| Formula | Space group | Case | Functional | Lowest zone-center optical phonon frequency (negative if imaginary) [cm⁻¹] |
|---|---|---|---|---|
| Ti6TaMoGe4 | C2/m | - | DFT (r2SCAN) | 97.90 |
| HfV2Ga4 | I4/mmm | - | hybrid DFT (HSE06) | 99.15 |
| ZrSiC2 | Pmn21 | - | PET-OMAD-S (machine-learned potential) | 143.5 |
| TiNbWAl | P4mm | under 5 GPa pressure | DFT (PBEsol) | 162.7 |